When Mg3HfTi2Ni6 [Cmmm, orthorhombic] is calculated with MACE-MPA-0 (machine-learned potential), the lowest optical phonon at the zone centre (negative if imaginary) is 77.40 cm⁻¹.